SrCa3Pd4Cu2Ge6 [Cm]; r²SCAN; mean nearest-neighbour (NN) distance of calcium for a coordination number of 14: 3.254 angstrom; mean nearest-neighbour (NN) distance of strontium for a coordination number of 14: 3.295 angstrom
V2MoO6 [P42/mnm]; PET-OMat-S (machine-learned potential) (remark: doubtful: it relaxed to a cell whose proportions differ from the given one's by over 8%); volume per atom: 10.8 Å³ per atom
Ga8NP7 [R3]; HISS; theoretical largest Eg near the Fermi energy: 0.886 eV; theoretical electronic gap between occupied and empty levels: 0.886 eV
NaBa4B3N6 [Im-3m], O substituting for N, 1 in 12; MACE-MPA-0 (machine-learned potential); ΔE_sub: -2.87 eV
Ba5Bi2OSe [P4/mmm], Sb substituting for Se, 1 in 4; mBEEF; theoretical largest Eg near the Fermi energy: 1.035 eV; theoretical electronic gap between occupied and empty levels: 0.000 eV
ordered Hf0.25Ti2.75N4 [#6]; r²SCAN; volume per atom: 10.1 Å³ per atom
Heusler TiCu2Al; r2SCAN+SOC; DOS within ~0.4 eV of EF: 0.406 states/eV per atom
Ta2Ir2Au [P4/mbm]; WC; DOS within ~0.4 eV of EF: 0.606 states/eV per atom
BaMg2Ge2 [I4/mmm]; PET-OMat-S (machine-learned potential); formation energy per atom: -0.48 eV per atom
NbPd5Al intermetallic [#123], Cu_Pd (11-fold site), 1 of 20 replaced; HSE06; DOS within ~0.4 eV of EF: 0.394 states/eV per atom
barium gallium germanide (BaGaGe) [#194]; HSE06; DOS within ~0.4 eV of EF: 0.382 states/eV per atom
RhPt [P4/nmm]; v2-sregTM; DOS within ~0.4 eV of EF: 1.477 states/eV per atom